Calculated properties

Formula	Space group	System	Method	Result
WPt	P4/mmm, #123	-	DFT-PBE	density of states within about 0.4 eV of the Fermi level 0.766 states/eV per atom
Zr3PtS4Te4	Pm	-	rev-vdW-DF2	density of states within about 0.4 eV of the Fermi level 0.219 states/eV per atom
Ti3CoPd2Ge3	Amm2	-	revTPSS	density of states within about 0.4 eV of the Fermi level 0.724 states/eV per atom
molybdenum mononitride	P6₃/mmc, #194	neutral Mo vacancy (site 2 of 2), 32 atoms/cell	LAK	density of states within about 0.4 eV of the Fermi level 0.378 states/eV per atom
InGaNSb	R3m, #160	Cd substitutional on Ga, 1 in every 7 substituted	DFT-PBE	density of states within about 0.4 eV of the Fermi level 0.253 states/eV per atom
WMoCuAl5	P4/mmm	neutral Al vacancy (next to 6 Al, 2 Cu, 2 Mo and 2 W), 32-atom cell	DFT-PBE	density of states within about 0.4 eV of the Fermi level 0.356 states/eV per atom
CdSn₅O₆	Pmm2, #25	-	r²SCAN+rVV10	density of states within about 0.4 eV of the Fermi level 0.114 states/eV per atom
fluorite-type platinum dialuminide	-	Ge substitutional on Al, 1 in every 16 substituted	DFT-PBE	density of states within about 0.4 eV of the Fermi level 0.379 states/eV per atom
NbMo2Al	Ama2	Ti substituting for Nb, 25% Ti	DFT-PBEsol	density of states within about 0.4 eV of the Fermi level 0.716 states/eV per atom
CoAl₇	P-6m2, #187	-	DFT-PBE	density of states within about 0.4 eV of the Fermi level 0.483 states/eV per atom; spin polarisation near the Fermi level -5.96 %; largest spin moment on one atom 0.388 μB
AuAlTe₂	Cm, #8	-	DFT-PBE	density of states within about 0.4 eV of the Fermi level 0.223 states/eV per atom
Hf₃TiN₄	I4/mmm, #139	P substitutional on N (next to 4 Hf and 2 Ti), 1 in every 16 substituted	DFT (r2SCAN)	density of states within about 0.4 eV of the Fermi level 0.354 states/eV per atom
PdCuSn2	R3	-	DFT-PBEsol	density of states within about 0.4 eV of the Fermi level 0.390 states/eV per atom
SnPt₃S₂Se₆	P3m1, #156	-	GFN1-xTB (tight binding)	density of states within about 0.4 eV of the Fermi level 0.433 states/eV per atom
Sn₂Ge₃Si₃	R3m, #160	Ga substitutional on Ge (next to 1 Si and 3 Sn), doped with 8.33% gallium	DFT-PBEsol	density of states within about 0.4 eV of the Fermi level 0.110 states/eV per atom
TaW₂C₃	P-6m2, #187	neutral C vacancy (next to 6 W), 24 atoms/cell	revTPSS	density of states within about 0.4 eV of the Fermi level 0.353 states/eV per atom